{"compound": "Al₃LaGe₃", "space_group": "R3̄, rhombohedral", "method": "r2SCAN", "energy of the cheapest swap of two unlike atoms [eV]": 1.97}
{"compound": "Co₃Fe₂", "space_group": "I4/mmm, tetragonal", "system": "Mg interstitial defect", "method": "r2SCAN", "remark": "with one Co atom pushed out of its site", "voltage for one added Mg atom [V]": -2.72, "volume that one added Mg atom takes up [Å³]": 23.1}
{"compound": "orthorhombic FeSi₂ (110) surface", "method": "the study of adsorption in HSE06 (starting from r2SCAN's structures)", "adsorption energy of H by HSE06 [eV]": -0.77}
{"compound": "SrBi2O6", "space_group": "P-31m", "method": "PBEsol", "shear modulus [GPa]": 36, "Young's modulus [GPa]": 93}
{"compound": "MgNi₇Sn₈B₁₆O₄₈", "space_group": "R3̄, rhombohedral", "method": "r2SCAN+U", "remark": "the magnetic order is undecided", "net moment [μB per atom]": 0.03}
{"compound": "InPbTe₂ (101̄4) surface", "space_group": "R3̄m, rhombohedral", "method": "r2SCAN+rVV10", "work function [eV]": 4.36}
{"compound": "NH₄Be₂BO₃F₂", "space_group": "R3, rhombohedral", "method": "r2SCAN+rVV10", "energy of formation [eV per atom]": -2.09}
{"compound": "InSc₃S₆", "space_group": "R3, rhombohedral", "method": "G0W0 with spin-orbit coupling", "computed band gap [eV]": 2.73}
{"compound": "Cu4AgZn5", "space_group": "P4/mmm", "system": "interstitial H", "method": "r2SCAN", "change of the cell's net moment with one H atom added [μB]": 0.00}
{"compound": "CoMn₃Si₄", "space_group": "R3, rhombohedral", "system": "compare: elements", "method": "PBEsol", "volume in PBEsol [Å³ per atom]": 10.97, "formation energy in PBEsol [eV per atom]": -0.560, "largest moment on an atom in PBEsol [μB]": 0.49}
{"compound": "CaP", "space_group": "P6̄2m, hexagonal", "method": "HSE06+D3", "computed least direct gap [eV]": 1.70, "density [g/cm³]": 2.59, "energy above competing phases [meV/atom]": -15}
{"compound": "Pb2SbCl", "space_group": "R-3m", "method": "HSE06", "computed band gap [eV]": 0.11}
{"compound": "Cu₂LiSi", "space_group": "Fm3̄m, cubic", "method": "r2SCAN", "shear modulus [GPa]": 64, "Young's modulus [GPa]": 162}
{"compound": "SrH₂O", "space_group": "P4/nmm, tetragonal", "method": "HSE06", "net moment [μB per atom]": 0.00}
{"compound": "VAlO₃", "space_group": "R3c, rhombohedral", "method": "HSE06", "energy of formation [eV per atom]": -2.92}
{"compound": "Al₂GaP₃ (010) surface", "space_group": "Pmn2₁, orthorhombic", "method": "r2SCAN", "ionization potential [eV]": 5.99}